crystal	symmetry	system	method	remark	result
amorphous In3GaZn2O8 capped with amorphous Al2O3	-	O atom (bonded to 3 Al at 1.79 to 1.94 Å; 4.3 Å from the defect's centre; 4.4 Å into the amorphous Al2O3 from the other interface) at an O vacancy (charge +2; 3.3 Å into the amorphous Al2O3 from the interface) in a stack	HSE06 ΔSCF	atoms' shifts narrowly missed their lab check; one small model of the interface; includes a wider rearrangement of the stack	O 1s core-level shift with respect to the mean binding energy in the interior of a-Al2O3 without the defect 0.98 eV
(001)Si/SiO2 structure at 1.5% equibiaxial compressive strain	-	O atom (bonded to 2 Si at 1.61 to 1.67 Å with an angle of 135°; 3.3 Å from the defect's centre; 0.8 Å into the amorphous SiO2 from the interface) at a Si dangling bond (backed by three Si) (charge -1; 0.5 Å into the Si from the interface) in a stack	r²SCAN ΔSCF on HSE06 geometries	atoms' shifts narrowly missed their lab check; one small model of the interface	O 1s core-level shift relative to the same atom in the defect-free structure -0.56 eV
amorphous gallium zinc oxide with an atomic Ga:Zn ratio of 1:2	-	O atom (neighbours Ga at 1.87 Å (which has 4 O), Ga at 1.91 Å (4 O), Ga at 2.01 Å (5 O), Zn at 2.37 Å (4 O); 2.94 Å from the defect) at an O vacancy (charge 0; the missing O was bonded to 1 Ga and 2 Zn; nearest metals Ga at 1.5 Å, Zn at 1.5 Å, Zn at 1.9 Å, Ga at 3.0 Å and Zn at 3.3 Å)	HSE06 ΔSCF on r²SCAN geometries	not checked against measurements; a learned potential made the glass	O 1s chemical shift in binding energy, referenced to the average of all O sites in the defect-free film 0.67 eV
amorphous ZrO2 on amorphous Al2O3	-	O atom (bonded to 3 Zr at 2.08 to 2.19 Å; 2.8 Å from the defect's centre; 4.0 Å into the amorphous ZrO2 from the interface) at an O vacancy (charge +2; 5.5 Å into the amorphous ZrO2 from the interface) in a stack	r²SCAN ΔSCF on HSE06 geometries	atoms' shifts narrowly missed their lab check; one small model of the interface; includes a wider rearrangement of the stack	O 1s core-level shift with respect to the mean binding energy in the interior of a-ZrO2 without the defect 0.10 eV
aminated monoclinic HfO2(001) with 3.8 × 10¹⁴ cm⁻² bridging NH2 and 3.8 × 10¹⁴ cm⁻² bridging OH	-	O atom (bonded to H and O, and to Hf of the surface) of intact adsorbed H2O2, coverage 0.95 per nm²	HSE06 ΔSCF on r²SCAN+rVV10 geometries	not checked against measurements; the surface is metastable, as it has a lower form; less sure, as electrons probably drifted into a level that the hole pulls down	O 1s core-electron binding energy shift (ΔCEBE) from the O with bonded neighbours H and O in H2O2 vapour -1.98 eV
amorphous indium gallium zinc oxide with an atomic ratio of In:Ga:Zn = 2:1:2	-	O atom (neighbours Zn at 1.92 Å (which has 4 O), Zn at 2.00 Å (4 O), In at 2.09 Å (5 O), Zn at 2.50 Å (4 O); 3.13 Å from the defect) at interstitial H (charge -1; as H on metal; nearest metals Zn at 1.6 Å, Ga at 2.9 Å, In at 3.0 Å, Zn at 3.0 Å and In at 3.5 Å)	LAK ΔSCF on r²SCAN geometries	not checked against measurements; a learned potential made the glass; usually not the lowest form at this charge; without the cell's charged background, about 0.2 eV higher per unit of positive charge	O 1s chemical shift in binding energy, referenced to the average of all O sites in the defect-free film -0.28 eV
hexagonal lanthanum oxide	P-3m1, #164	F substituting for O adjacent to Al substituting for La, charge +1, on the O site with 6 La at 2.73 Å, atom: O with 1 Al at 1.80 Å and 3 La at 2.53 to 2.69 Å, 1.8 Å from the defect	r²SCAN ΔSCF	such values missed their lab check	O 1s BE shift referenced to the same crystallographic site in the pristine host 0.51 eV; O 1s core-level shift with respect to the site-averaged pristine bulk value 0.64 eV; initial-state term of ΔEB(O 1s) (defective minus perfect crystal, same site) 0.20 eV; ΔEB(O 1s) due to final-state effects (vs. the same site in the pristine host) 0.31 eV
orthorhombic HfO2(100) film on an amorphous Al2O3 substrate	-	O atom (bonded to 2 Al at 1.73 to 1.83 Å and 1 Hf at 2.15 Å; 0.6 Å into the amorphous Al2O3 from the interface) in a stack	r²SCAN ΔSCF on HSE06 geometries	atoms' shifts narrowly missed their lab check; one small model of the interface	ΔBE(O 1s) vs. the amorphous Al2O3 interior mean -0.70 eV
amorphous indium gallium zinc oxide with an atomic ratio of In:Ga:Zn = 1:3:2	-	O atom (neighbours Ga at 1.79 Å (which has 4 O), Ga at 1.86 Å (4 O), Ga at 2.02 Å (5 O)), defect-free, quenched sample 6	r²SCAN ΔSCF	not checked against measurements; a learned potential made the glass	O 1s chemical shift in binding energy, referenced to the average of all O sites in the defect-free film 0.34 eV
a-HfO2/1L-MoS2 heterostructure	-	O atom (bonded to 2 Hf at 1.96 to 1.98 Å with an angle of 136°; 3.1 Å from the defect's centre; 2.1 Å into the amorphous HfO2 from the interface) at an O dangling bond (backed by three Hf) (charge -1; 2.0 Å into the amorphous HfO2 from the interface) in a stack	PBEsol ΔSCF on HSE06+D3(BJ) geometries	atoms' shifts narrowly missed their lab check; one small model of the interface	O 1s core-level shift with respect to the mean binding energy in the interior of a-HfO2 without the defect -1.04 eV; initial-state component of the O 1s binding-energy shift, referenced to the average peak position inside the pristine a-HfO2 -0.90 eV; final-state contribution to the O 1s core-level shift relative to the mean line inside defect-free amorphous HfO2 -0.14 eV
orthorhombic Hf0.5Zr0.5O2 between W(001) electrodes	-	O atom (bonded to 1 Hf at 1.98 Å and 1 Zr at 1.99 Å with an angle of 153°; 2.8 Å from the defect's centre; 4.2 Å into the orthorhombic Hf0.5Zr0.5O2 from the electrode's outer plane that the polarization points away from) at N on O's site (1.8 Å into the orthorhombic Hf0.5Zr0.5O2 from the electrode's outer plane that the polarization points away from) in a stack	PBEsol ΔSCF on r²SCAN geometries	atoms' shifts narrowly missed their lab check; one small model of the interface	O 1s core-level shift relative to the same atom in the defect-free structure 0.29 eV; O 1s initial-state shift referenced to the same atom without the defect 0.29 eV; O 1s ΔBE, final-state part (with defect minus without, same atom) 0.00 eV
amorphous Al2O3 on amorphous InGa3Zn2O8	-	O atom (bonded to 4 Al at 1.94 to 2.17 Å; 2.7 Å from the defect's centre; 2.0 Å into the amorphous Al2O3 from the interface) at an O vacancy (charge +2; 1.9 Å into the amorphous Al2O3 from the interface) in a stack	r²SCAN ΔSCF on HSE06 geometries	atoms' shifts narrowly missed their lab check; one small model of the interface	O 1s core-level shift with respect to the mean binding energy in the interior of a-Al2O3 without the defect 0.95 eV
amorphous indium gallium oxide with an atomic In:Ga ratio of 1:2	-	O atom (neighbours Ga at 1.79 Å (which has 4 O), Ga at 1.83 Å (4 O), In at 2.08 Å (5 O)), defect-free, quenched sample 7	r²SCAN ΔSCF	not checked against measurements; a learned potential made the glass	O 1s chemical shift in binding energy, referenced to the average of all O sites in the defect-free film 0.67 eV
α-cristobalite SiO2(101) with 2.4 OSiMe3 and 2.4 OH per nm²	-	O atom (in C5H5F3O2; bonded to C, and to Si of the surface; accepting an H bond from O) of reacted trifluoroacetylacetone (enol) (turned into C6H8F3O2 (with CH3 from the slab, on Si)), coverage 0.61 per nm²	PBEsol ΔSCF on r²SCAN+rVV10 geometries	not checked against measurements; one of several forms of this termination; other products may be lower	core-level O 1s binding-energy shift (relative to O bonded to C in gaseous Htfac) -1.04 eV
amorphous indium gallium zinc oxide with an atomic ratio of In:Ga:Zn = 3:2:1	-	O atom (neighbours Ga at 1.95 Å (which has 3 O), In at 2.14 Å (5 O), In at 2.15 Å (6 O), In at 2.36 Å (6 O); 3.03 Å from the defect) at an O vacancy holding one H (charge +1; as H on metal; the missing O was bonded to 1 In, 1 Ga and 2 Zn; nearest metals Ga at 1.9 Å, Zn at 2.3 Å, In at 2.5 Å, Zn at 2.6 Å and Ga at 3.2 Å)	r²SCAN ΔSCF	not checked against measurements; a learned potential made the glass; includes a lasting rearrangement of the glass; without the cell's charged background, about 0.2 eV higher per unit of positive charge	O 1s chemical shift in binding energy, referenced to the average of all O sites in the defect-free film 0.77 eV
tetragonal strontium titanate	I4/mcm, #140	Mg substituting for Ti adjacent to Al substituting for Ti, charge -1, atom: O with 1 O at 1.54 Å, 1 Al at 1.87 Å and 2 Sr at 2.45 to 2.46 Å, 1.9 Å from the defect	r²SCAN ΔSCF	such values missed their lab check; less sure, as charge may have moved towards the hole	O 1s BE shift referenced to the same crystallographic site in the pristine host 2.46 eV; O 1s core-level shift with respect to the site-averaged pristine bulk value 2.47 eV; ΔEB(O 1s) due to final-state effects (vs. the same site in the pristine host) 0.39 eV
sandwich of non-crystalline SiO2 between TiN(001) slabs (oxygen content raised by 1.7 atoms per nm²)	-	O atom (bonded to 2 Si at 1.64 to 1.76 Å and 1 Ti at 2.17 Å; 3.0 Å from the defect's centre; 2.1 Å into the amorphous SiO2 from the electrode's outer plane) at H on O's site (2.0 Å into the amorphous SiO2 from the electrode's outer plane) in a stack	r²SCAN ΔSCF	atoms' shifts narrowly missed their lab check; one small model of the interface	O 1s core-level shift relative to the same atom in the defect-free structure -0.79 eV
amorphous indium gallium oxide with an atomic In:Ga ratio of 3:1	-	O atom (neighbours Ga at 1.83 Å (which has 5 O), Ga at 1.99 Å (6 O), In at 2.14 Å (5 O), In at 2.36 Å (5 O); 2.85 Å from the defect) at an O vacancy (charge 0; the missing O was bonded to 4 In; nearest metals In at 1.7 Å, In at 2.3 Å, In at 2.6 Å, In at 2.7 Å and Ga at 2.9 Å)	LAK ΔSCF on r²SCAN geometries	not checked against measurements; a learned potential made the glass; it may ionize in a larger cell	O 1s chemical shift in binding energy, referenced to the average of all O sites in the defect-free film 0.36 eV
orthorhombic Hf0.5Zr0.5O2 sandwiched between two TiN(111) electrodes	-	O atom (bonded to 1 Zr at 2.02 Å and 3 Ti at 2.09 to 2.11 Å; 3.0 Å from the defect's centre; 1.1 Å outside the electrode's outer plane that the polarization points towards) at interstitial N (1.4 Å outside the electrode's outer plane that the polarization points towards) in a stack	LAK ΔSCF on r²SCAN geometries	atoms' shifts narrowly missed their lab check; one small model of the interface; the stack's own moments are left out; the shift's zero is unsure by a few tenths of an eV	O 1s BE shift with respect to the mean pristine orthorhombic Hf0.5Zr0.5O2 line between 3 and 5.5 Å from the metal -0.27 eV
amorphous indium gallium zinc oxide with an atomic ratio of In:Ga:Zn = 1:4:1	-	O atom (neighbours Ga at 1.82 Å (which has 4 O), Ga at 1.85 Å (4 O)), defect-free, quenched sample 6	HSE06 ΔSCF on r²SCAN geometries	not checked against measurements; a learned potential made the glass	O 1s chemical shift in binding energy, referenced to the average of all O sites in the defect-free film -0.17 eV
amorphous indium zinc oxide with an atomic In:Zn ratio of 1:2	-	O atom (neighbours In at 2.19 Å (which has 6 O), In at 2.19 Å (6 O), In at 2.26 Å (6 O), In at 2.39 Å (6 O); 2.49 Å from the defect) at interstitial H (charge -1; as H on metal; nearest metals Zn at 1.6 Å, In at 1.9 Å, Zn at 2.1 Å, Zn at 2.6 Å and Zn at 3.2 Å)	LAK ΔSCF on r²SCAN geometries	not checked against measurements; a learned potential made the glass; usually not the lowest form at this charge; without the cell's charged background, about 0.2 eV higher per unit of positive charge	O 1s chemical shift in binding energy, referenced to the average of all O sites in the defect-free film -0.85 eV
amorphous InGaZnO4 capped with amorphous HfO2	-	O atom (bonded to 1 H at 0.97 Å, 1 Zn at 2.04 Å and 2 In at 2.12 to 2.32 Å; bonded to the added H; 5.4 Å into the amorphous InGaZnO4 from the interface) at interstitial H (charge +1; 5.8 Å into the amorphous InGaZnO4 from the interface) in a stack	r²SCAN ΔSCF on HSE06 geometries	atoms' shifts narrowly missed their lab check; one small model of the interface	O 1s core-level shift relative to the same atom in the defect-free structure 2.64 eV
amorphous gallium zinc oxide with an atomic Ga:Zn ratio of 5:1	-	O atom (of a hydroxyl; neighbours Ga at 1.87 Å (which has 5 O), Ga at 1.94 Å (5 O); H at 0.994 Å; 0.99 Å from the defect) at interstitial H (charge +1; as a hydroxyl; nearest metals Ga at 2.4 Å, Ga at 2.4 Å, Ga at 2.6 Å, Zn at 2.7 Å and Zn at 3.1 Å)	r²SCAN ΔSCF	a learned potential made the glass; without the cell's charged background, about 0.2 eV higher per unit of positive charge	O 1s chemical shift in binding energy, referenced to the average of all O sites in the defect-free film 1.10 eV
clean Pt(111)	-	O atom (bonded to H and C, and to Pt of the surface) of intact adsorbed MeOH, coverage 0.94 per nm²	PBEsol ΔSCF on r²SCAN+rVV10 geometries	not checked against measurements	core-level O 1s binding-energy shift (relative to O bonded to H and C in gaseous MeOH, after adding the adsorbate-free surface's work function) -0.81 eV
amorphous In-Ga-Zn oxide (In:Ga:Zn = 1:3:6)	-	O atom (neighbours Ga at 1.94 Å (which has 4 O), Zn at 2.00 Å (4 O), Zn at 2.05 Å (3 O), Zn at 2.10 Å (3 O); 2.64 Å from the defect) at interstitial H (charge -1; as H on metal; nearest metals Zn at 1.6 Å, Zn at 1.7 Å, Zn at 2.9 Å, Zn at 3.1 Å and Zn at 3.2 Å)	LAK ΔSCF on r²SCAN geometries	not checked against measurements; a learned potential made the glass; usually not the lowest form at this charge; includes a lasting rearrangement of the glass; without the cell's charged background, about 0.2 eV higher per unit of positive charge	O 1s chemical shift in binding energy, referenced to the average of all O sites in the defect-free film 0.11 eV
clean Ru(0001)	-	O atom (bonded to P, and to Ru of the surface) of intact adsorbed BuPO3H2, coverage 0.63 per nm²	PBEsol ΔSCF on r²SCAN+rVV10 geometries	not checked against measurements	core-level O 1s binding-energy shift (relative to O bonded to P in gaseous BuPO3H2, after adding the adsorbate-free surface's work function) -0.22 eV
clean (110) surface of InP	-	O atom (bonded to P of the surface) of adsorbed atomic O, coverage 0.68 per nm²	r²SCAN ΔSCF on r²SCAN+rVV10 geometries	not checked against measurements	XPS chemical shift of O 1s vs. O bonded to 2 H in H2O(g) -5.90 eV; O 1s CLS in the initial-state approximation, relative to O bonded to 2 H in an isolated H2O molecule -1.08 eV; screening term in ΔEB(O 1s) relative to O bound to 2 H in H2O(g) -4.82 eV
SiO2 on (110)-oriented Si0.75Ge0.25 strained to match the silicon lattice	-	O atom (bonded to 2 Si at 1.61 to 1.62 Å with an angle of 131°; 2.6 Å from the defect's centre; 5.3 Å into the amorphous SiO2 from the interface) at an O dangling bond (backed by one Si) with F in place of the O (charge 0; 5.8 Å into the amorphous SiO2 from the interface) in a stack	PBEsol ΔSCF on HSE06 geometries	atoms' shifts narrowly missed their lab check; one small model of the interface	O 1s core-level shift relative to the same atom in the defect-free structure 0.25 eV; O 1s initial-state shift referenced to the same atom without the defect 0.23 eV; O 1s ΔBE, final-state part (with defect minus without, same atom) 0.02 eV
amorphous In-Ga-Zn oxide (In:Ga:Zn = 2:3:1)	-	O atom (neighbours Ga at 1.95 Å (which has 5 O), In at 2.18 Å (6 O), In at 2.18 Å (6 O), In at 2.32 Å (5 O)), defect-free, quenched sample 4	r²SCAN ΔSCF	not checked against measurements; a learned potential made the glass	O 1s chemical shift in binding energy, referenced to the average of all O sites in the defect-free film -0.53 eV
amorphous indium gallium zinc oxide with an atomic ratio of In:Ga:Zn = 3:1:2	-	O atom (neighbours Ga at 1.88 Å (which has 4 O), In at 2.08 Å (5 O), Zn at 2.16 Å (4 O), In at 2.28 Å (6 O); 2.06 Å from the defect) at an O vacancy (charge +2; the missing O was bonded to 1 In, 1 Ga and 1 Zn; nearest metals Zn at 1.8 Å, Ga at 2.0 Å, In at 2.6 Å, In at 3.3 Å and In at 3.4 Å)	HSE06 ΔSCF on r²SCAN geometries	not checked against measurements; a learned potential made the glass; the structure isn't a minimum in HSE06; without the cell's charged background, about 0.2 eV higher per unit of positive charge	O 1s chemical shift in binding energy, referenced to the average of all O sites in the defect-free film 0.57 eV
amorphous HfO2 on amorphous In3GaZn2O8	-	O atom (bonded to 1 Zn at 1.95 Å and 2 Hf at 2.09 to 2.16 Å; 3.1 Å from the defect's centre; 0.2 Å into the amorphous HfO2 from the interface) at interstitial O (charge -2; 0.8 Å into the amorphous In3GaZn2O8 from the interface) in a stack	r²SCAN ΔSCF on HSE06 geometries	atoms' shifts narrowly missed their lab check; one small model of the interface; includes a wider rearrangement of the stack	O 1s core-level shift relative to the same atom in the defect-free structure -0.24 eV
amorphous In-Ga-Zn oxide (In:Ga:Zn = 1:2:1)	-	O atom (neighbours Ga at 1.94 Å (which has 5 O), Zn at 2.09 Å (4 O), In at 2.23 Å (6 O), In at 2.38 Å (6 O)), defect-free, quenched sample 7	HSE06 ΔSCF on r²SCAN geometries	not checked against measurements; a learned potential made the glass	O 1s chemical shift in binding energy, referenced to the average of all O sites in the defect-free film -0.74 eV